Task: estimate the DD-RSH-CAM with spin-orbit coupling result for O9 Se2 V2 (P2_1/c).
Answer: offset of the lowest direct gap above the band gap calculated with DD-RSH-CAM 0.00 eV